Computed values

- ZrNi5 [Cmmm]: HSE06 (remark: without LO-TO splitting) top zone-centre optical mode 256 1/cm
- tantalum molybdenum nitride (TaMo3N4) [P-3m1]: r2SCAN+SOC E_form -0.63 eV atom⁻¹
- ordered MgS0.2Se0.8 [Immm], 8 GPa: r2SCAN-L mean atomic volume 17.9 Å^3/atom
- SnZrS3Te [P3m1]: LDA mean atomic volume 23.4 Å^3/atom
- ScMo5 intermetallic [C2/m], (001) in-plane biaxial strain of -0.75%: r2SCAN (remark: without LO-TO splitting) top zone-centre optical mode 297 1/cm
- BaMgCu2P2 [P-3m1], +1% biaxial strain in the (11-20) plane, other dimensions held: r2SCAN average nearest-neighbor distance 2.584 Å, shortest Cu nearest-neighbour distance 2.368 Å, longest center-to-vertex distance in the Cu coordination polyhedron 2.381 Å
- vanadium copper rhenium arsenide (V4CuRe3As4) [I4mm]: PBEsol+DMFT maximum long-time d-shell magnetic moment in the paramagnetic phase 0.170 μB, maximum equal-time d-shell moment 1.811 μB, QP mass enhancement 1.162
- Ag2ZnHfTe4 [I-42m]: r2SCAN harmonic average of the effective mass of holes over crystal directions 0.888 m₀
- Nb2Pt3 intermetallic [I4/mmm]: r2SCAN lowest zone-center optical phonon frequency (negative if imaginary) 68.92 1/cm
- ordered AlP0.5Sb0.5 [P3m1], ε_[11-20] = -1.5%, uniaxial: r2SCAN mean atomic volume 24.5 Å^3/atom
- ordered K0.5Rb0.5HF2 [I422], 4 GPa: r2SCAN+D3(BJ)-ATM mean atomic volume 12.9 Å^3/atom
- AlCsSbH [R3m]: PBEsol Voigt–Reuss–Hill shear modulus 17.23 GPa, modulus of elasticity (Hill average) 42.78 GPa, single-crystal elastic constant C11 58.51 GPa, single-crystal elastic constant C12 23.67 GPa, single-crystal elastic constant C13 11.49 GPa
- magnesium aluminum selenide (MgAl2Se4) [I422]: PET-OMat-S+D3(BJ) (machine-learned potential) lowest zone-center optical phonon frequency (negative if imaginary) -109.4 1/cm
- FePt5 intermetallic [Cmmm]: HISS net spin moment 1.02 μB/atom
- Nb2BAs [P63/mmc]: PBEsol calculated energy band gap 0.00 eV
- Zn2SrRbKSe4 [Cm]: r2SCAN mass density 4.164 g/cm^3, average nearest-neighbor distance 2.731 Å, a 16.30 Å, unit-cell parameter b 4.210 Å, unit-cell parameter c 8.227 Å, cell angle beta (conventional cell) 111.5 deg